TaPt2 (Immm), neutral Pt vacancy, 27-atom cell by r2SCAN => average outward movement of the atoms coordinating the defect site -0.039 Å, maximum host-atom displacement 0.110 Å
Cu2HgSiS2Se2 (C2), V substituting for Si, 1 in 4 by HSE06 => calculated widest band gap in the vicinity of the Fermi level 1.129 eV, calculated highest occupied to lowest unoccupied eigenvalue gap 1.129 eV, total magnetization of the cell 1 μ_B, largest single-site spin moment (m_max) 1.169 μ_B
La2AgIr3Ge4 (C222), Ni substituting for Ir (4-fold site), 1 in 9 by r2SCAN => density of states N(E) averaged over approximately EF ± 0.4 eV 0.562 states/eV per atom
MgCu2SiTe3S (Pc, monoclinic) by r2SCAN => volume 25 Å³ per atom
La2AuCu2 (P4/mbm, tetragonal), neutral copper self-interstitial, simulation box of 30 atoms by PBEsol => density of states N(E) averaged over approximately EF ± 0.4 eV 0.736 states/eV per atom
VFe6Ga (P4/mmm, tetragonal), zinc-on-gallium substitution, 1-in-4 replacement by PBEsol (remark: doubtful) => ΔE_sub 0.8 eV
LaY2Cu (P4/mmm, tetragonal) by vdW-DF-C09 (remark: doubtful: it includes the strain energy of another functional's geometry) => formation energy from the elements 0.0 eV atom⁻¹
RuIr2Co (I-4m2), Pt substituting for Ru, 12.5% Pt by r2SCAN+rVV10 (remark: doubtful: the cells may be in different spin or electronic states, so their differences needn't come from the stated change) => density of states N(E) averaged over approximately EF ± 0.4 eV 0.949 states/eV per atom
In6GaBi2 (C2/m, monoclinic) by HISS => calculated band gap 0.0 eV
KGa (Pnma, orthorhombic), neutral helium interstitial, simulation box of 32 atoms by LC-ωPBE (remark: doubtful) => calculated widest band gap in the vicinity of the Fermi level 3.437 eV, calculated highest occupied to lowest unoccupied eigenvalue gap 3.437 eV
Cd4HgSeTe4 (P1, triclinic) by PBEsol => formation energy from the elements -0.4 eV atom⁻¹
Tl2ZrBr6, (001) film, about 12 Å thick (on the ordered crystal's own axes), with I for the outermost Br by N12-SX => conduction band minimum below the vacuum level 3.4 eV
MgPtPdAl (F-43m), (110) surface, 13.1 Å film by HISS => density of states N(E) averaged over approximately EF ± 0.2 eV 0.336 states/eV per atom
NiAl2O4 (nickel aluminate) (I41/amd, tetragonal) by r2SCAN => spin polarization near the Fermi level -100 %
Sc5GeTe4 (I4/m, tetragonal), (100) facet, 9.1 Å thick by optPBE-vdW => density of states N(E) averaged over approximately EF ± 0.2 eV 0.695 states/eV per atom
Sr4Mg3Al (P4/mmm, tetragonal), neutral antisite magnesium on the strontium sublattice (8-fold site), simulation box of 32 atoms by HSE06 => density of states N(E) averaged over approximately EF ± 0.4 eV 0.673 states/eV per atom